Computed values

Crystal	Space group	System	Method	Remark	Result
monoclinic BaSrLaTaO₆	No. 8	+3% uniaxial strain along [001]	DFT-r2SCAN	-	electron effective mass 0.91 m_e
tetragonal K₃Rb₂AuO₂Te	No. 115	-	DFT (LDA)	-	hole mass (harmonic mean over directions) 1.620 m_e
GdH3	P63/mmc	+2% biaxial strain in the (0001) plane, other dimensions held	PET-OMat-S (machine-learned potential)	-	energy relative to the unstrained cell 5.759 meV/atom; mean in-plane stress, positive in tension 4.336 GPa
orthorhombic intermetallic Co₅CuTi₆	No. 65	on the lattice of Co5CuAl6	DFT-PBEsol	-	density of states within about 0.4 eV of the Fermi level 1.105 states/eV per atom; shear modulus (Hill average) 53.44 GPa; Young's modulus (Hill average) 150.9 GPa; Poisson's ratio (Hill average) 0.412; longitudinal speed of sound in a polycrystal 6.786 km/s; transverse speed of sound in a polycrystal 2.625 km/s
rhombohedral Ni₂CoTaO₆ (nickel cobalt tantalum oxide)	No. 146	-	r²SCAN+rVV10	doubtful: it includes the strain energy of another functional's geometry	formation energy -1.85 eV/atom
rutile tin dioxide	-	-	DFT (LDA)	-	hole mass (harmonic mean over directions) 1.396 m_e
orthorhombic intermetallic MnFe₄Pt₃	No. 25	-	DFT-PBEsol	not the ground state; doubtful	density 14.01 g/cm³; mean distance to the nearest neighbour 2.527 Å; lattice constant a 2.660 Å; lattice constant b 8.455 Å; lattice constant c 4.554 Å; mean distance from the Pt site to its 12 nearest neighbours 2.647 Å
trigonal Sr₃Ta₂HfO₉ (strontium tantalum hafnium oxide)	No. 164	-	DFT-r2SCAN	-	volume 13.4 Å³/atom
tetragonal KCuBi₂O₂Se₂	No. 115	-	DFT-PBEsol	-	volume 19.6 Å³/atom
ZrCuGe	I4/mmm	-	PET-OMat-S (machine-learned potential)	-	volume 16.6 Å³/atom
rhombohedral PdZrF₆ (palladium zirconium fluoride)	No. 148	-	TM	-	reflectance at 589 nm 3.600 %; refractive index at 589 nm 1.468; extinction coefficient at 589 nm 0.009; refractive index at 193 nm 1.557; extinction coefficient at 193 nm 0.130
tetragonal InSe (indium monoselenide)	No. 139	+1% biaxial strain in the (001) plane	DFT-r2SCAN	-	density of states within about 0.2 eV of the Fermi level 0.040 states/eV per atom; energy relative to the unstrained cell 1.454 meV/atom; mean in-plane stress, positive in tension 1.048 GPa